DFT results

1. hydroxylated ($\bar{1}$11) face of monoclinic-phase HfO$_2$ bearing 2.3 terminal and 2.3 bridging OH groups per square nanometer, surface Hf atom (bonded to 6 O, and to O of the adsorbate; 1.8 Å below the adsorbate-free surface's top heavy atom; one of 3 alike) beside intact adsorbed Ti(OMe)4, coverage = 0.76/nm2: r2SCAN on r2SCAN+rVV10 geometries (remark: a bond of the surface opens) ground-state q$_{Bader}$(Hf) 2.66 e, net Bader charge of the core-ionized hafnium atom, core-hole charge included 2.81 e, difference between the highest and lowest initial-state Hf 4f7/2 shifts of like atoms 0.18 eV